First-principles data

rev-vdW-DF2 predicts that a freestanding sheet of Janus SnSSe [#156] (5-layer) (remark: doubtful: the gap is so narrow that the bands may be inverted) has a conduction-band effective mass of 0.37 m_e.
rMS-RPBEl predicts that MgCa2S3 [#71] (remark: doubtful) has a conduction-band effective mass of 0.44 m_e.
DFT-r2SCAN gives Bi3SbSi6S18 [P3] a conduction-band effective mass of 0.88 m_e.
DFT-PBEsol gives Mo2PbCaO8 [#82] a conduction-band effective mass of 1.95 m_e.
DFT-r2SCAN predicts that Sr2Zr3O8 [C2/m] has a conduction-band effective mass of 1.29 m_e.
DFT-r2SCAN gives Pb3P2Se6 [P-3] a conduction-band effective mass of 0.39 m_e.
DFT (LDA) predicts that ZnPb3STe3 [#38] has a conduction-band effective mass of 0.16 m_e.
AM05 gives Ag3RbSe2 [#164] a conduction-band effective mass of 0.38 m_e.
r2SCAN+D3(BJ) gives a freestanding sheet of SnZrHf2S8 [#6] (2-layer) a conduction-band effective mass of 0.34 m_e.
WC gives Ti2PbSnO6 [#107] (remark: doubtful) a conduction-band effective mass of 1.03 m_e.
r2SCAN+D3(BJ)-ATM predicts that Zr2Hf3Se10 [#12] (remark: doubtful) has a conduction-band effective mass of 0.52 m_e.
DFT-r2SCAN predicts that ScY2H3I6 [#8] (remark: doubtful) has a conduction-band effective mass of 1.73 m_e.
DFT-r2SCAN gives Na5AuBr3Cl [Cm] a conduction-band effective mass of 0.64 m_e.
DFT-PBEsol predicts that Cs2MgBr4 [I4/mmm] has a conduction-band effective mass of 0.36 m_e.
GAM gives ZrAg3NaSe2S2 [#35] a conduction-band effective mass of 0.34 m_e.
optB86b-vdW predicts that GeBi2S4 [R-3m] has a conduction-band effective mass of 0.23 m_e.
TM predicts that In3Al2GaP3Sb3 [#25] (remark: doubtful: the gap is so narrow that the bands may be inverted) has a conduction-band effective mass of 0.11 m_e.
HISS gives Zn5SeTe4 [I-4m2] a conduction-band effective mass of 0.13 m_e.
DFT-r2SCAN gives MgCdZn4S2Se4 [P1] a conduction-band effective mass of 0.16 m_e.
DFT-r2SCAN predicts that CoAuF6 [#2] (remark: doubtful) has a conduction-band effective mass of 3.01 m_e.
rev-vdW-DF2 gives a freestanding sheet of Tl2O [#166] (2-layer) a conduction-band effective mass of 0.15 m_e.
DFT (LDA) predicts that Cd2Cs2OSe2 [#12] has a conduction-band effective mass of 0.20 m_e.
DFT-HSE06 gives CdCs2F4 [#139] a conduction-band effective mass of 0.47 m_e.
HLE17 gives SbGaO3 [#8] a conduction-band effective mass of 0.46 m_e.